Calculated properties

Cd2HgTe3 in P3m1; HSE06; calculated largest spacing between adjacent energy levels near the Fermi level: 0.772 eV; calculated gap between the highest occupied and lowest unoccupied levels: 0.772 eV
tetragonal Sr4Zn in No. 87, (101) slab, film 14.9 angstroms in thickness; vdW-DF-cx; electronic density of states near the Fermi level (within about 0.2 eV): 1.095 states/eV per atom
tetragonal NiAgCu2 in No. 139; LDA; electronic density of states near the Fermi level (within about 0.4 eV): 0.654 states/eV per atom
tetragonal Zn2SnGeN4 in No. 82, Sb-on-Ge substitution (SbGe), 1 of 5 replaced; TASK; calculated largest spacing between adjacent energy levels near the Fermi level: 1.333 eV; calculated gap between the highest occupied and lowest unoccupied levels: 0.000 eV
orthorhombic Hf3Co2Ni2Si5 in No. 25, neutral H interstitial (H(i)), 24-atom supercell, elemental reference states; r2SCAN+rVV10 (remark: doubtful: it includes the strain energy of another functional's geometry); E_f: 0.13 eV
cubic La5Ru3Ga2 in No. 199; optPBE-vdW; calculated gap between the highest occupied and lowest unoccupied levels: 0.000 eV
tetragonal Ti2ZnSn in No. 123, Al-on-Sn substitution (AlSn), 1 of 8 replaced; LDA; electronic density of states near the Fermi level (within about 0.4 eV): 0.838 states/eV per atom
orthorhombic MgB2C2 in No. 58, (001) slab, film 8.3 angstroms in thickness; HSE06; electron affinity: 3.30 eV
SrPtIn in Pnma; TM (remark: doubtful: it includes the strain energy of another functional's geometry); formation enthalpy: -0.69 eV atom⁻¹
orthorhombic Cu2SiSe3 in No. 36, (100) slab, film 5.7 angstroms in thickness; HSE06; electron affinity: 3.53 eV
orthorhombic CaV2B6 in No. 71; r2SCAN+rVV10; formation enthalpy: -0.63 eV atom⁻¹
rhombohedral KIrS2 in No. 166, (11-20) slab, film 9.3 angstroms in thickness; LDA; E_vac − E_VBM: 3.65 eV
monoclinic ZrFe4Al8 in No. 12, neutral vacancy on the Al sublattice (VAl) (12-fold site), 26-atom supercell; r2SCAN; mean radial shift ⟨Δr⟩ of the defect's first neighbours (negative if inward): -0.051 Å; maximum host-atom displacement: 0.225 Å
rhombohedral MgCd2ZnS4 in No. 160, (11-20) slab, film 10.0 angstroms in thickness; HISS; electron affinity: 3.52 eV
monoclinic ordered Sn0.5Ge0.25Si0.25 in No. 6; PET-OMAD-S (machine-learned potential); minimum optical phonon frequency ω_min at the Γ point (imaginary modes negative): 26.53 cm-1
Ag4TaNb3O12 in Im-3m; SevenNet-l3i5 (machine-learned potential); incompressibility: 197 GPa
cubic ZrPtIn in No. 216; PBEsol; formation enthalpy: -0.72 eV atom⁻¹
tetragonal Cr7Ge in No. 123, middle impurity pair; MS-PBEl (remark: doubtful: the reference from which the result counts may be unsound); pair association energy (negative favors association): 2.481 eV
tetragonal Sc5Pd4Zn in No. 123, (110) slab, film 4.6 angstroms in thickness; r2SCAN+rVV10; electronic density of states near the Fermi level (within about 0.2 eV): 0.804 states/eV per atom
IrPtSi in F-43m; HISS+SOC; electronic density of states near the Fermi level (within about 0.2 eV): 0.230 states/eV per atom; average electron speed at the Fermi level: 12.55 10⁵ m/s
rhombohedral Ca5Y3S8 in No. 166, neutral vacancy on the Ca sublattice (VCa) (site 2 of 3), 32-atom supercell, elemental reference states; TM (remark: doubtful: it includes the strain energy of another functional's geometry); E_f: 2.19 eV
titanium aluminum carbide 312 MAX phase, Fe-on-Al substitution (FeAl), 1 of 8 replaced; r2SCAN; electronic density of states near the Fermi level (within about 0.4 eV): 0.349 states/eV per atom; spin polarisation near the Fermi level: 1.29 %; total spin magnetic moment of the cell: 1.498 μB; largest local magnetic moment (spin contribution): 2.933 μB
tetragonal LuCuAs2 in No. 129, (100) slab, film 3.8 angstroms in thickness; r2SCAN (remark: doubtful); electronic density of states near the Fermi level (within about 0.2 eV): 0.141 states/eV per atom
monoclinic Co2IrPtAl12 in No. 6; LDA; magnetization M: 0.11 μB/atom